Relaxed structures from a DFT study of the gas-phase protolysis SnCl4 + PH3 → Sn(PH2)Cl3 + HCl

They can include metastable forms and fragments. Learned potentials proposed many of the starting structures.

A free molecule (3 Cl, 2 H, 1 P and 1 Sn atoms, singlet), relaxed in ωB97X-D3(BJ):
7
pbc="F F F"
Sn -0.262 0.238 -0.639
Cl -1.578 -1.629 -0.91
Cl -1.681 2.042 -0.732
Cl 1.093 0.34 -2.491
P 1.056 0.246 1.424
H 1.462 -1.093 1.179
H -0.089 -0.143 2.169
